Simulation summary

CuLiN4P2 (P2221) by DFT (r2SCAN) -> total magnetic moment per atom 0.00 μB per atom
Mg12Ni23O36V (Amm2) by r2SCAN+U (remark: the magnetic order is undecided) -> total magnetic moment per atom 0.01 μB per atom
Te5TlZr4 (P3m1) by r2SCAN+rVV10 -> total magnetic moment per atom 0.00 μB per atom
Ac2O7Sn2 (Fd-3m) by hybrid DFT (HSE06) -> total magnetic moment per atom 0.00 μB per atom
Zr6Ru6OsAl (R-3) by DFT (r2SCAN) -> total magnetic moment per atom 0.00 μB per atom
Ni21Cd5In9Sb7 (P-6) by DFT (r2SCAN) (remark: the magnetic order is undecided) -> total magnetic moment per atom 0.06 μB per atom
Cs2S3Y2 (R-3m) by r2SCAN+rVV10 -> total magnetic moment per atom 0.00 μB per atom
MnO7V2 (C2/c) by r2SCAN+U -> total magnetic moment per atom 0.00 μB per atom
BiPb2RbSe4 (R-3m) by DFT (r2SCAN) -> total magnetic moment per atom 0.00 μB per atom
F4Li2Zn (R-3) by DFT (r2SCAN) -> total magnetic moment per atom 0.00 μB per atom
Ba3SSe3Sn (R3m) by r2SCAN+rVV10 -> total magnetic moment per atom 0.00 μB per atom
AuCo3Ga2 (Pmma) by DFT (r2SCAN) (remark: the magnetic order is undecided) -> total magnetic moment per atom 0.79 μB per atom